At the DFT (r2SCAN) level, calcite-type ScBO3 in R-3c, #167 shows a vibrational frequency with the highest IR intensity of 1212 cm^-1, an infrared intensity IIR of the strongest IR-active phonon of 2880 km/mol, a ΣI_IR of 5541 km/mol and a maximum polar-mode LO frequency ωLO of 1383 cm^-1.
At the r2SCAN+rVV10 level, Ba3 Bi1 O1 in Pm-3m, #221 shows a 1D u_rms(Ba) at 298 K of 0.119 angstrom, a 1D u_rms(Bi) at 298 K of 0.110 angstrom and a 1D u_rms(O) at 298 K of 0.108 angstrom.
According to DFT (r2SCAN), Ba1 Mg2 O7 Ti2 in Imm2, #44 (remark: has imaginary modes; without LO-TO splitting) has a highest phonon wavenumber at q = 0 (without LO–TO splitting) of 714 cm^-1.
According to HSE06 + spin-orbit coupling, Cd4TeSeS2 in I-42m has an intrinsic electrical conductivity divided by the relaxation time at 900 K of 0.00055 ×10¹⁸ per Ω m s.
According to DFT (r2SCAN), As1 La1 O3 in P21/m, #11 has a root mean square displacement (RMSD) of La along the crystallographic a axis at 298 K of 0.074 angstrom, a r.m.s. amplitude of vibration of lanthanum parallel to the b axis at 298 K of 0.088 angstrom, a root mean square atomic displacement (La, ∥ c, 298 K) of 0.078 angstrom, a root mean square displacement (RMSD) of As along the crystallographic a axis at 298 K of 0.068 angstrom, a r.m.s. amplitude of vibration of arsenic parallel to the b axis at 298 K of 0.082 angstrom and a root mean square atomic displacement (As, ∥ c, 298 K) of 0.070 angstrom.
At the DFT (r2SCAN) level, Bi7Ta3O18 in P1 shows a refractive index with the optical electric field at polar angle 26° from the z-axis and azimuthal angle −175° from the x-axis of 2.312, a refractive index with the optical electric field at polar angle 86° from the z-axis and azimuthal angle −78° from the x-axis of 2.410 and a refractive index with the optical electric field at polar angle 64° from the z-axis and azimuthal angle 14° from the x-axis of 2.421.
At the r2SCAN+rVV10 level, Au2SeS in Cm shows a mean force-constant self-term for Au of 166 N/m, a mean force-constant self-term for Se of 165 N/m and a mean force-constant self-term for S of 165 N/m.
At the DFT (r2SCAN) level, wurtz-stannite Cu2MnSiSe4 shows a total magnetic moment per atom of 0.0 μB/atom.
According to r2SCAN+U, sigma-Ni2P2O7 in P21/c, #14 (at 300 K) has a cubic anharmonicity of the forces at classical thermal amplitudes as a percentage of the harmonic term of 13, a 4ph percentage of the scattering rate of heat-carrying modes of 18 and a coherence contribution to lattice thermal conductivity in percent of 12.
According to r2SCAN+U and HSE06, Fe2 O4 Sr1 in P21/c, #14 has a high-frequency dielectric constant of 3.89, an ionic permittivity of 8.44, an optical refractive index of 1.97, an optical anisotropy Δn of 0.062, a sub-bandgap reflectance of 0.107 and an electronic polarisability of 11.8 Å³ per formula unit.
According to DFT (r2SCAN), Cu1 Dy3 Ge1 S7 in P63, #173 (remark: signs depend on the cell's orientation) has a second-order NLO tensor element d31 of -3.82 pm/V and a second-order NLO tensor element d33 of -3.10 pm/V.
According to r2SCAN + spin-orbit coupling, electrons in Ag1 Al1 Cd1 Te3 in Cm, #8 (remark: The undoped crystal's own electrons and holes change the coefficient by 10 μV/K or more up to 10¹⁸ per cm³ at 900 K, and the second set's often at heavier doping and lower temperature too. Those values hang on the gap, and on giving electrons and holes the same relaxation time. r2SCAN usually makes a gap too narrow. HSE06 gives these bands a gap of 1.22 eV) has a maximum power factor divided by relaxation time at 300 K with a Seebeck coefficient magnitude of at least 100 μV/K of 1.4 ×10¹⁰ W/(m K² s).